First-principles data

| Formula | Space group | Case | Method | Theoretical lowest direct bandgap [eV] | expt. |
|---|---|---|---|---|---|
| rhombohedral InGa2P3 | #146 | - | HSE06@PBE | 1.525 | - |
| wurtzite magnesium telluride | #186 | ε_[1-100] = +3%, uniaxial | HSE06@PBE | 3.164 | unstrained MgTe (β, wurtzite, P63mc): band gap = 3.49 eV (direct) |
| GeSb2S2Te2 | R3m | - | vdW-DF-cx | 0.587 | - |
| monoclinic SnSi3O8 | #12 | - | DFT (PBE) | 3.393 | - |
| trigonal Zn4S3Se | #156 | under an applied pressure of 4.5 GPa | HSE06@PBE | 2.979 | - |
| monoclinic Zn2SeTe | #6 | - | DFT (PBEsol) | 0.971 | ZnSe0.5Te0.5 (alloy, F-43m): band gap = 2.12 eV |
| orthorhombic CsSrBr3 (cesium strontium bromide) | #62 | - | DFT (PBE) | 4.701 | - |
| tetragonal Ba2Zn3As2O2 | #139 | in the Sr2Zn3As2O2 lattice | HSE06 hybrid DFT | 1.038 | - |